BN [F-43m], C on N's site next to O on N's site, charge 0, atom: B with 1 C at 1.52 Å, 2 N at 1.54 Å and 1 O at 1.74 Å, 1.5 Å from the defect by r²SCAN ΔSCF (remark: such values missed their lab check, which had only other elements) → B 1s core-level shift (CLS) referenced to the ideal bulk crystal -0.42 eV, initial-state term of ΔEB(B 1s) (defective minus perfect crystal) -0.39 eV, core-hole screening component of the boron 1s XPS chemical shift vs. the defect-free crystal -0.03 eV